Simulation summary

Hg3 S2 Te2 Zn1 (space group Pmm2, #25), -2.4% biaxial strain in the (001) plane
functional: Stillinger-Weber (force field)
remark: without LO-TO splitting
ω_max(Γ): 422 cm⁻¹

PbCl2 (space group P21/m), +0.5% biaxial strain in the (100) plane
functional: hybrid DFT (HSE06)
remark: without LO-TO splitting
ω_max(Γ): 188 cm⁻¹

Ba2 Hf1 O4 (space group Pbam, #55)
functional: hybrid DFT (HSE06)
remark: without LO-TO splitting
ω_max(Γ): 630 cm⁻¹

As1 Ba1 O6 Ru1 (space group P312, #149)
functional: DFT (r2SCAN)
remark: not the ground state; without LO-TO splitting
ω_max(Γ): 711 cm⁻¹